| Compound | Space group | Functional | Result | experiment |
|---|---|---|---|---|
| KNbO3 | Amm2 | HSE06 | ε∞ 4.54; refractive index n 2.13; linear birefringence 0.148; optical reflectivity at photon energies below Eg 0.130; electronic contribution to the polarizability 8.41 Å³ per formula unit | electronic permittivity = 4.5 (single crystal, at 1060 nm, square of refractive index at 1.06 um), refractive index = 2.3, size of the birefringence = 0.1323 (orthorhombic, single crystal, at 1064 nm) |
| CdNa2Ge2S6 | Cc, No. 9 | HSE06 | ε∞ 4.23; refractive index n 2.06; linear birefringence 0.113; optical reflectivity at photon energies below Eg 0.120; electronic contribution to the polarizability 33.2 Å³ per formula unit | - |
| MoBaSbO6 | P312, No. 149 | r2SCAN+U and HSE06 | ε∞ 3.78; phonon contribution to the static permittivity 8.60; refractive index n 1.95; linear birefringence 0.292; optical reflectivity at photon energies below Eg 0.103; electronic contribution to the polarizability 16.2 Å³ per formula unit | - |
| Sn2KI5 | I4/mcm, No. 140 | HSE06 | ε∞ 5.85; refractive index n 2.42; linear birefringence 0.317; optical reflectivity at photon energies below Eg 0.172; electronic contribution to the polarizability 44.5 Å³ per formula unit | - |
| Zn2GeSe4 | I-42m, No. 121 | r2SCAN | ε∞ 6.70; phonon contribution to the static permittivity 2.81; refractive index n 2.59; linear birefringence 0.067; optical reflectivity at photon energies below Eg 0.196; electronic contribution to the polarizability 26.8 Å³ per formula unit | - |
| SnIn2SrO6 | R-3, No. 148 | r2SCAN | ε∞ 3.42; phonon contribution to the static permittivity 5.64; refractive index n 1.85; linear birefringence 0.218; optical reflectivity at photon energies below Eg 0.089; electronic contribution to the polarizability 16.6 Å³ per formula unit | - |
| NH4Be2BO3F2 | R3, No. 146 | HSE06 | ε∞ 2.19; refractive index n 1.48; linear birefringence 0.077; optical reflectivity at photon energies below Eg 0.037; electronic contribution to the polarizability 7.27 Å³ per formula unit | - |
| AlTlCl4 | Pnma, No. 62 | HSE06 | ε∞ 2.93; refractive index n 1.71; linear birefringence 0.051; optical reflectivity at photon energies below Eg 0.069; electronic contribution to the polarizability 15.8 Å³ per formula unit | - |
| La2Mo2O9 | P1 | r2SCAN | ε∞ 4.37; phonon contribution to the static permittivity 18.0; refractive index n 2.09; linear birefringence 0.110; optical reflectivity at photon energies below Eg 0.124; electronic contribution to the polarizability 23.4 Å³ per formula unit | - |
| CrMoO3 | R-3 | r2SCAN+U and HSE06 | ε∞ 6.75; phonon contribution to the static permittivity 4.73; refractive index n 2.60; linear birefringence 0.127; optical reflectivity at photon energies below Eg 0.197; electronic contribution to the polarizability 8.47 Å³ per formula unit | - |
| WGd2O6 | P212121, No. 19 | HSE06 | ε∞ 4.17; refractive index n 2.04; linear birefringence 0.029; optical reflectivity at photon energies below Eg 0.117; electronic contribution to the polarizability 14.8 Å³ per formula unit | - |
| Nb2ZnBa3O9 | P-3m1, No. 164 | HSE06 | ε∞ 4.45; refractive index n 2.11; linear birefringence 0.022; optical reflectivity at photon energies below Eg 0.127; electronic contribution to the polarizability 26.3 Å³ per formula unit | - |
| RuCoSrO5 | C2/c, No. 15 | HSE06 | ε∞ 7.03; refractive index n 2.65; linear birefringence 0.163; optical reflectivity at photon energies below Eg 0.205; electronic contribution to the polarizability 16.4 Å³ per formula unit | - |
| ZrNF | P21/c, No. 14 | HSE06 | ε∞ 5.15; refractive index n 2.27; linear birefringence 0.606; optical reflectivity at photon energies below Eg 0.151; electronic contribution to the polarizability 5.26 Å³ per formula unit | - |
| TiZrCa2O6 | P21/c, No. 14 | r2SCAN | ε∞ 4.85; phonon contribution to the static permittivity 55.8; refractive index n 2.20; linear birefringence 0.018; optical reflectivity at photon energies below Eg 0.141; electronic contribution to the polarizability 16.1 Å³ per formula unit | - |
| Zn2PO4F | C2/c, No. 15 | HSE06 | ε∞ 2.84; refractive index n 1.68; linear birefringence 0.021; optical reflectivity at photon energies below Eg 0.065; electronic contribution to the polarizability 7.95 Å³ per formula unit | - |
| MnMg4Se5 | Cm, No. 8 | r2SCAN+rVV10 and HSE06 | ε∞ 4.45; phonon contribution to the static permittivity 2.37; refractive index n 2.11; linear birefringence 0.010; optical reflectivity at photon energies below Eg 0.127; electronic contribution to the polarizability 32.9 Å³ per formula unit | - |
| Ag2TeSeS2 | Cc, No. 9 | HSE06 | ε∞ 8.35; refractive index n 2.89; linear birefringence 0.192; optical reflectivity at photon energies below Eg 0.236; electronic contribution to the polarizability 23.9 Å³ per formula unit | - |
| ZnMg3O4 | Pm-3m, No. 221 | HSE06 | ε∞ 3.33; refractive index n 1.83; linear birefringence 0.000; optical reflectivity at photon energies below Eg 0.085; electronic contribution to the polarizability 7.86 Å³ per formula unit | - |
| Bi3O7As | R3m, No. 160 | HSE06 | ε∞ 4.67; refractive index n 2.16; linear birefringence 0.098; optical reflectivity at photon energies below Eg 0.135; electronic contribution to the polarizability 22.4 Å³ per formula unit | - |
| RhAgF6 | P21/c, No. 14 | PBEsol+U | ε∞ 6.15; phonon contribution to the static permittivity 2.83; refractive index n 2.48; linear birefringence 0.970; optical reflectivity at photon energies below Eg 0.181; electronic contribution to the polarizability 16.9 Å³ per formula unit | - |
| In2SiF6 | Fmmm, No. 69 | HSE06 | ε∞ 3.21; refractive index n 1.79; linear birefringence 0.167; optical reflectivity at photon energies below Eg 0.080; electronic contribution to the polarizability 14.4 Å³ per formula unit | - |
| huntite-type SmFe3B4O12 | - | r2SCAN+U and HSE06 | ε∞ 3.86; phonon contribution to the static permittivity 14.4; refractive index n 1.97; linear birefringence 0.083; optical reflectivity at photon energies below Eg 0.106; electronic contribution to the polarizability 23.6 Å³ per formula unit | - |
| InP4N7 | Pmn21, No. 31 | HSE06 | ε∞ 4.72; refractive index n 2.17; linear birefringence 0.049; optical reflectivity at photon energies below Eg 0.137; electronic contribution to the polarizability 18.8 Å³ per formula unit | - |